Calculated properties

compound & symmetry & system & theory & remark & result & experiment \\
\hline
AlCu intermetallic & C2/m & (001)-oriented surface, 13.0 Å slab & DFT-LDA & - & density of states within about 0.2 eV of the Fermi level 0.259 states/eV per atom & - \\
MnPd2Li & Fm-3m & (110) surface, 8.5 Å film & GGA-PBEsol & - & net moment 1.16 μB/atom & - \\
InSb & P3m1 & Pb substituting for In, 1 in 18 & GGA-PBEsol & doubtful & substitution energy 0.76 eV & - \\
indium iodide InI & - & (010)-oriented film, thickness ≈ 12 Å, K substituted for the outermost In & HSE06@PBE & - & calculated band gap 1.81 eV & - \\
tungsten molybdenum silicide W2MoSi6 & C2/m & (100)-oriented surface, 3.9 Å slab & GGA-PBEsol & - & surface energy 2.65 J/m2 & - \\
nickel silicide NiSi & Pmmn & (100)-oriented surface, 7.4 Å slab & GGA-PBE & - & work function 4.86 eV & NiSi (Pnma): work function = 4.84 eV \\
gallium aluminum arsenide GaAlAs2 & C2 & (100)-oriented surface, 8.1 Å slab & GGA-PBE & - & ionization energy 5.18 eV & - \\
delafossite InCuO2 & R-3m & (10-10)-oriented surface, 4.8 Å slab & GGA-PBE & - & work function 5.51 eV & - \\
Mg2PbIBr5 & Pm & - & PET-OMat-S+D3(BJ) (machine-learned potential) & - & shear modulus (Hill average) 9.39 GPa; Young's modulus (Hill average) 23.91 GPa; highest zone-centre vibration of the computed cell 302.7 cm⁻¹; energy of mixing from PbMg2I6 and PbMg2Br6 in the R3m structure 11.09 meV/atom; Poisson's ratio (Hill average) 0.273 & - \\
ZrTi3O8 & Cmmm & neutral Ti vacancy (site 2 of 2), 24-atom cell & r²SCAN & - & mean outward shift of the defect site's first shell of neighbours 0.150 Å; largest shift of a host atom 0.249 Å & - \\
calcium magnesium silicide CaMgSi & - & (010)-oriented film, thickness: approx. 9 Å & r2SCAN+rVV10 & - & electron affinity 2.98 eV & - \\
cesium strontium chloride CsSrCl3 & Cm & - & GGA-PBEsol & - & energy of formation -2.35 eV/atom & - \\